Calculated properties

| Compound | Space group | observed | Functional | Remark | Result |
|---|---|---|---|---|---|
| TiV2O6 | C2/m | - | r2SCAN+U | the magnetic order is undecided | largest atomic magnetic moment 0.73 μB; volume magnetization μ_0M 0.20 T; ferromagnetic stabilization energy relative to the lowest competing magnetic order 0.0 meV per magnetic atom |
| Ba3Zn3N4 | P4/mmm | - | r²SCAN | - | largest atomic magnetic moment 0.27 μB; volume magnetization μ_0M 0.00 T; abs(P(E_F)) 0.00 % |
| NaBaTaReO6 | P42/mmc | - | HSE06 | - | largest atomic magnetic moment 1.28 μB; volume magnetization μ_0M 0.00 T; ferromagnetic stabilization energy relative to the lowest competing magnetic order -404 meV per magnetic atom |
| NiInC | Pm | - | r²SCAN | the magnetic order is undecided | largest atomic magnetic moment 0.32 μB; volume magnetization μ_0M 0.00 T; abs(P(E_F)) 0.00 %; ferromagnetic stabilization energy relative to the lowest competing magnetic order -3 meV per magnetic atom |
| Ruddlesden–Popper Sr3V2O7 | - | - | HSE06 | - | largest atomic magnetic moment 0.75 μB; volume magnetization μ_0M 0.00 T; ferromagnetic stabilization energy relative to the lowest competing magnetic order -53 meV per magnetic atom |
| La2Co2S5 | R-3m | - | r2SCAN+rVV10 | - | largest atomic magnetic moment 2.26 μB; volume magnetization μ_0M 0.00 T; ferromagnetic stabilization energy relative to the lowest competing magnetic order -212 meV per magnetic atom |
| ZrMnSi | Pnma | - | r²SCAN | - | largest atomic magnetic moment 3.23 μB; volume magnetization μ_0M 0.00 T; abs(P(E_F)) 0.00 %; ferromagnetic stabilization energy relative to the lowest competing magnetic order -71 meV per magnetic atom |
| WOI2 | Pm | - | r2SCAN+rVV10 | - | largest atomic magnetic moment 0.39 μB; volume magnetization μ_0M 0.00 T; ferromagnetic stabilization energy relative to the lowest competing magnetic order -3 meV per magnetic atom |
| Mn3Ru2O10 | P42/mnm | - | r2SCAN+U | - | largest atomic magnetic moment 2.96 μB; volume magnetization μ_0M 0.00 T; abs(P(E_F)) 0.00 % |
| Hf2V5Ni3 | R-3m | - | r²SCAN | - | largest atomic magnetic moment 1.66 μB; volume magnetization μ_0M 0.00 T; abs(P(E_F)) 0.00 % |
| CrRuAl3 | Cmcm | - | r²SCAN | - | largest atomic magnetic moment 2.92 μB; volume magnetization μ_0M 0.00 T; abs(P(E_F)) 0.00 %; ferromagnetic stabilization energy relative to the lowest competing magnetic order -17 meV per magnetic atom |
| La3Si3Sb | C2/m | - | r²SCAN | the magnetic order is undecided | largest atomic magnetic moment 0.15 μB; volume magnetization μ_0M 0.02 T; abs(P(E_F)) 10 %; ferromagnetic stabilization energy relative to the lowest competing magnetic order 0.0 meV per magnetic atom |
| Fe4Ge3 | P21/m | - | r²SCAN | - | largest atomic magnetic moment 2.57 μB; volume magnetization μ_0M 0.00 T; abs(P(E_F)) 0.00 %; ferromagnetic stabilization energy relative to the lowest competing magnetic order -9 meV per magnetic atom |
| CoVWN4 | P3m1 | - | r²SCAN | the magnetic order is undecided | largest atomic magnetic moment 2.39 μB; volume magnetization μ_0M 0.03 T; abs(P(E_F)) 6 % |
| FeTe | Cmme | FeTe (P4/nmm): ordered moment 2 μB (for Fe) | r2SCAN+rVV10 | - | largest atomic magnetic moment 3.06 μB; volume magnetization μ_0M 0.00 T; ferromagnetic stabilization energy relative to the lowest competing magnetic order -133.2 meV per magnetic atom |
| BaFeZnAs2 | P4/nmm | - | r²SCAN | - | largest atomic magnetic moment 2.91 μB; volume magnetization μ_0M 0.00 T; abs(P(E_F)) 0.00 %; ferromagnetic stabilization energy relative to the lowest competing magnetic order -330 meV per magnetic atom |
| MnAlO3(OH) | Pm | - | r2SCAN+rVV10 | - | largest atomic magnetic moment 2.44 μB; volume magnetization μ_0M 0.00 T; ferromagnetic stabilization energy relative to the lowest competing magnetic order -13 meV per magnetic atom |
| Cu3WO5 | Aem2 | - | r2SCAN+U | the magnetic order is undecided | largest atomic magnetic moment 0.60 μB; volume magnetization μ_0M 0.10 T; ferromagnetic stabilization energy relative to the lowest competing magnetic order 0.0 meV per magnetic atom |
| Be4SnS4 | I4/m | - | r2SCAN+rVV10 | - | largest atomic magnetic moment 0.33 μB; volume magnetization μ_0M 0.00 T; abs(P(E_F)) 0.00 %; ferromagnetic stabilization energy relative to the lowest competing magnetic order -23 meV per magnetic atom |
| SrNiAg | P21/m | - | r²SCAN | the magnetic order is undecided | largest atomic magnetic moment 0.50 μB; volume magnetization μ_0M 0.05 T; abs(P(E_F)) 16 %; ferromagnetic stabilization energy relative to the lowest competing magnetic order 0.0 meV per magnetic atom |
| LiTiVC14S4 | P1 | - | r²SCAN | the magnetic order is undecided | largest atomic magnetic moment 1.36 μB; volume magnetization μ_0M 0.00 T; abs(P(E_F)) 0.00 %; ferromagnetic stabilization energy relative to the lowest competing magnetic order -1 meV per magnetic atom |
| LaV2Cu2 | P-3m1 | - | r²SCAN | the magnetic order is undecided | largest atomic magnetic moment 1.47 μB; volume magnetization μ_0M 0.00 T; abs(P(E_F)) 0.00 % |
| Li3MgMn4SiAs3 | Pmm2 | - | r²SCAN | - | largest atomic magnetic moment 3.67 μB; volume magnetization μ_0M 0.00 T; abs(P(E_F)) 0.00 %; ferromagnetic stabilization energy relative to the lowest competing magnetic order -343.7 meV per magnetic atom |
| NbCo2 | I4/mmm | - | r2SCAN+rVV10 | - | largest atomic magnetic moment 1.65 μB; volume magnetization μ_0M 0.88 T; abs(P(E_F)) 22 % |
| LaMnFeS4 | Imma | - | r²SCAN | - | largest atomic magnetic moment 4.19 μB; volume magnetization μ_0M 0.00 T; ferromagnetic stabilization energy relative to the lowest competing magnetic order -271.9 meV per magnetic atom |
| MnAgAl2 | P4/mmm | - | r²SCAN | - | largest atomic magnetic moment 3.12 μB; volume magnetization μ_0M 0.00 T; abs(P(E_F)) 0.00 %; ferromagnetic stabilization energy relative to the lowest competing magnetic order -25 meV per magnetic atom |
| Fe2Au5As3 | Pm | - | r2SCAN+rVV10 | - | largest atomic magnetic moment 3.06 μB; volume magnetization μ_0M 0.00 T; abs(P(E_F)) 0.00 %; ferromagnetic stabilization energy relative to the lowest competing magnetic order -31 meV per magnetic atom |
| VWSn2 | P-3m1 | - | r²SCAN | - | largest atomic magnetic moment 1.46 μB; volume magnetization μ_0M 0.02 T; abs(P(E_F)) 2 % |
| Y2Co2Ru | C2/c | - | r²SCAN | - | largest atomic magnetic moment 1.80 μB; volume magnetization μ_0M 0.00 T; abs(P(E_F)) 0.00 %; ferromagnetic stabilization energy relative to the lowest competing magnetic order -23 meV per magnetic atom |
| Co12Rh3Pt | Imm2 | - | r²SCAN | - | largest atomic magnetic moment 2.04 μB; volume magnetization μ_0M 1.58 T; abs(P(E_F)) 65 %; ferromagnetic stabilization energy relative to the lowest competing magnetic order 77 meV per magnetic atom |
| NiTeSe5 | P1 | - | r2SCAN+rVV10 | - | largest atomic magnetic moment 0.53 μB; volume magnetization μ_0M 0.00 T; abs(P(E_F)) 0.00 %; ferromagnetic stabilization energy relative to the lowest competing magnetic order -7 meV per magnetic atom |
| Cu2CrNb2S6 | P-3m1 | - | r2SCAN+rVV10 | the magnetic order is undecided | largest atomic magnetic moment 2.94 μB; volume magnetization μ_0M 0.19 T; abs(P(E_F)) 26 %; ferromagnetic stabilization energy relative to the lowest competing magnetic order 0.0 meV per magnetic atom |